First-principles data

monoclinic Cs₃PSe₂S (space group Cm) by WC (remark: doubtful: it includes the strain energy of another functional's geometry) -> energy of mixing from Cs3PS3 and Cs3PSe3 in the R3m structure 1.986 meV/atom